Q: What does WC give for a neutral vacancy on the Hf sublattice (VHf) in tetragonal HfNbO4 (P-421m) (24-atom cell, from the pure elements) (remark: doubtful: it includes the strain energy of another functional's geometry)?
A: The formation energy is 3.79 eV.

Q: What does hybrid DFT (HSE06) give for a neutral vacancy on the Sr sublattice (VSr) in triclinic SrMg2Sn4 (P-1) (28-atom cell, from the pure elements) (remark: doubtful: it includes the strain energy of another functional's geometry)?
A: The formation energy is 2.23 eV.

Q: What does r²SCAN+SOC give for a neutral Sc vacancy (next to 4 In and 8 Sc) in Sc6ZnIn (P4/mmm) (32-atom cell, from the pure elements) (remark: doubtful: it includes the strain energy of another functional's geometry)?
A: The formation energy is 1.37 eV.

Task: estimate the DFT-PBEsol result for a neutral Al antisite on the Zr site (AlZr) in tetragonal Hf2ZrAl (P4/mmm) (32-atom cell, from the pure elements).
Answer: formation energy -0.18 eV

Task: estimate the MACE-MPA-0 (machine-learned potential) result for a neutral Ar interstitial (Ar_i) in monoclinic In4AlPAs4 (Cm) (30-atom cell, from the pure elements).
Answer: formation energy 1.55 eV

Task: estimate the DFT-PBEsol result for a neutral Ta antisite on the Rh site (TaRh) in hexagonal Ta4Rh3 (P6/mmm) (28-atom cell, Ta-rich).
Answer: formation energy 0.37 eV

Q: What does PET-MAD-S 1.6 (machine-learned potential) give for a neutral vacancy on the Nb sublattice (VNb) (site 1 of 2) in orthorhombic TaNb2MoS8 (Pmm2) (24-atom cell, from the pure elements) (remark: doubtful: it includes the strain energy of another functional's geometry)?
A: The formation energy is 5.98 eV.

Task: estimate the DFT-PBEsol result for a neutral O interstitial (O_i) in tetragonal Au8Cu (I4/mmm) (27-atom cell, Cu-rich).
Answer: formation energy 1.33 eV

Task: estimate the hybrid DFT (HSE06) result for a neutral vacancy on the Na sublattice (VNa) (site 1 of 2) in tetragonal Na2MnSnSe4 (I-4) (32-atom cell, from the pure elements) (remark: doubtful: it includes the strain energy of another functional's geometry).
Answer: formation energy 3.19 eV

Q: What does DFT-PBEsol give for a neutral vacancy on the Sr sublattice (VSr) (17-fold site) in monoclinic Sr3Ag8In3 (C2/m) (28-atom cell, from the pure elements)?
A: The formation energy is 2.96 eV.

Task: estimate the PET-MAD-S 1.6 (machine-learned potential) result for a neutral Ca antisite on the Al site (CaAl) (site 3 of 3) in tetragonal Ca2PtPd3Al4 (P-4m2) (40-atom cell, from the pure elements).
Answer: formation energy 1.56 eV

Q: What does DFT-PBEsol give for a neutral Ta antisite on the vanadium site (Ta_V) (site 1 of 2) in rhombohedral TiTaV2O6 (R3) (40-atom cell, from the pure elements)?
A: The formation energy is 0.81 eV.

Task: estimate the DFT (r2SCAN) result for a neutral vacancy on the N sublattice (VN) in inverse perovskite Ca3TlN (40-atom cell, from the pure elements) (remark: doubtful).
Answer: formation energy 1.53 eV

Task: estimate the DFT (r2SCAN) result for a neutral vacancy on the F sublattice (VF) (11-fold site) in orthorhombic Pb4F7I (Cmcm) (24-atom cell, from the pure elements).
Answer: formation energy 5.20 eV

Q: What does hybrid DFT (HSE06) give for neutral interstitial Sb (Sb_i) in hexagonal Sc10Ga3Sb3 (P-62m) (32-atom cell, from the pure elements) (remark: doubtful: it includes the strain energy of another functional's geometry)?
A: The formation energy is -0.58 eV.

Task: estimate the DFT-PBEsol result for a neutral vacancy on the Cu sublattice (VCu) (next to 4 Cu and 8 Pt) in tetragonal Pt4Cu3Sn (I4/mmm) (32-atom cell, from the pure elements).
Answer: formation energy 1.42 eV

Q: What does r²SCAN+SOC give for a neutral N vacancy (next to 3 Mo and 3 W) in TaW4MoN6 (P-6m2) (48-atom cell, from the pure elements)?
A: The formation energy is 0.08 eV.

Q: What does MACE-MPA-0 (machine-learned potential) give for a neutral Bi-on-Sc antisite (site 3 of 3) in Sc4BiSe3 (Pmmm) (32-atom cell, from the pure elements)?
A: The formation energy is 3.69 eV.

Q: What does DFT-PBEsol give for a neutral Sc vacancy (site 1 of 2) in La3ScO6 (R-3) (40-atom cell, from the pure elements)?
A: The formation energy is 13.36 eV.

Q: What does hybrid DFT (HSE06) give for neutral interstitial Hg (Hg_i) in trigonal Hg4S3Se (P3m1) (48-atom cell, from the pure elements) (remark: doubtful: it includes the strain energy of another functional's geometry)?
A: The formation energy is 1.74 eV.

Task: estimate the DFT-PBEsol result for a neutral Se vacancy in a sheet of In2SeS (32-atom cell, from the pure elements).
Answer: formation energy 2.11 eV

Q: What does vdW-DF-C09 give for a neutral B interstitial in Au14ZnIn (P4/mmm) (32-atom cell, from the pure elements) (remark: doubtful: it includes the strain energy of another functional's geometry)?
A: The formation energy is 1.61 eV.

Task: estimate the PET-OMat-S (machine-learned potential) result for a neutral Br antisite on the Cl site (BrCl) in tetragonal SrClBr (P4/nmm) (24-atom cell, from the pure elements).
Answer: formation energy 0.63 eV

Q: What does MS-PBEl give for a neutral C interstitial in HfZrCS (P-6m2) (32-atom cell, from the pure elements) (remark: doubtful: it includes the strain energy of another functional's geometry)?
A: The formation energy is 3.14 eV.